Calculations on a Hf substitutional on Nb in Sn₄NbTi in I4/mcm, tetragonal (1 in every 4 substituted) with DFT (r2SCAN) yield an energy of substitution of 0.10 eV. With hybrid DFT (HSE06), we obtain for Cd substituting for Ga (next to 3 As and 1 P) in Ga3AlPAs3 in Pmm2 (1 in 12) (remark: doubtful: it includes the strain energy of another functional's geometry) an energy of substitution of 1.61 eV. Calculations on a Hg substitutional on Li in Li₃Mg in Pm3̄m, cubic (1 in every 24 substituted) with PET-OMat-S (machine-learned potential) yield an energy of substitution of -0.95 eV. With hybrid DFT (HSE06), we obtain for a C substitutional on N (next to 6 Ti) in SnTiScN in P3̄m1, trigonal (1 in every 8 substituted) an energy of substitution of 1.09 eV. Calculations on a Ge substitutional on Pt in L12 AlPt₃ (1 in every 24 substituted) with hybrid DFT (HSE06) (remark: doubtful: it includes the strain energy of another functional's geometry) yield an energy of substitution of -0.80 eV. With PET-OMat-S (machine-learned potential), we obtain for a Br substitutional on Ge in LT-PtTiGe (1 in every 8 substituted) an energy of substitution of 2.90 eV. With DFT-PBEsol, we obtain for a Nb substitutional on Ti in Fe₂TiZr in P4/mmm, tetragonal (1 in every 8 substituted) an energy of substitution of 0.65 eV. With MACE-MPA-0 (machine-learned potential), we obtain for a Sn substitutional on Ga in GaNiPt₂ in P4/mmm, tetragonal (1 in every 8 substituted) an energy of substitution of 0.52 eV. With SevenNet-l3i5 (machine-learned potential), we obtain for a Ga substitutional on Si (3-fold site) in PtZrSi₂ in Cmcm, orthorhombic (1 in every 36 substituted) an energy of substitution of 0.25 eV. Calculations on a Te substitutional on S in stannite HgCu₂GeS₄ (1 in every 16 substituted) with hybrid DFT (HSE06) yield an energy of substitution of 0.73 eV. Calculations on a K substitutional on Ca in titanite-type CaGe₂O₅ in C2/c, monoclinic (1 in every 4 substituted) with DFT (LDA) (remark: doubtful: it includes the strain energy of another functional's geometry) yield an energy of substitution of 5.59 eV. With DFT-PBEsol, we obtain for a Ge substitutional on Mg in MoMgN₂ in P6₃/mmc, hexagonal (1 in every 8 substituted) an energy of substitution of 4.18 eV. Calculations on a Sb substitutional on As (site 1 of 3) in CuGe₃As₄ in Pmn2₁, orthorhombic (1 in every 16 substituted) with DFT (r2SCAN) yield an energy of substitution of 0.42 eV. With hybrid DFT (HSE06), we obtain for a Zr substitutional on In in indium monosulfide in Pnnm, orthorhombic (1 in every 16 substituted) (remark: doubtful: it relaxed to a cell whose proportions differ from the given one's by over 8%) an energy of substitution of -0.17 eV. Calculations on a Pb substitutional on Bi (next to 4 Se and 2 Te) in Bi₃TeSe₃ in P2₁/m, monoclinic (1 in every 12 substituted) with r²SCAN+SOC (remark: doubtful: it includes the strain energy of another functional's geometry) yield an energy of substitution of -0.60 eV. With DFT (r2SCAN), we obtain for N substituting for O (2-fold site) in NaBiHf2O6 in R3 (1 in 18) an energy of substitution of 5.27 eV. Calculations on a Cr substitutional on Si in A15 trimolybdenum silicide in Pm3̄n, cubic (1 in every 8 substituted) with rMS-RPBEl (remark: doubtful: it includes the strain energy of another functional's geometry) yield an energy of substitution of 1.98 eV. With DFT (r2SCAN), we obtain for Ni substituting for Au in TaRuAu in I4mm (1 in 9) an energy of substitution of 0.37 eV. Calculations on a Si substitutional on Al in Al₂GaIn₃Sb₆ in P2, monoclinic (1 in every 4 substituted) with DFT-PBEsol (remark: doubtful) yield an energy of substitution of 1.20 eV. With WC, we obtain for a Pb substitutional on Al in AlAgGeO₄ in I4̄, tetragonal (1 in every 5 substituted) (remark: doubtful: it includes the strain energy of another functional's geometry) an energy of substitution of 6.13 eV. With DFT (r2SCAN), we obtain for an Al substitutional on B in CrB-type niobium monoboride (1 in every 14 substituted) an energy of substitution of 2.60 eV. Calculations on a Fe substitutional on Cu in GeCu₂O₄ in C2/c, monoclinic (1 in every 8 substituted) with r²SCAN+rVV10 (remark: doubtful: it includes the strain energy of another functional's geometry) yield an energy of substitution of -1.26 eV. Calculations on Cd substituting for Au in Au2Pd3Sn2 in C2/m (1 in 8) with DFT (r2SCAN) yield an energy of substitution of -0.21 eV. Calculations on Ca substituting for Zn in ZnAl2O4 spinel in Fd-3m (1 in 8) with DFT-PBEsol yield an energy of substitution of -2.12 eV.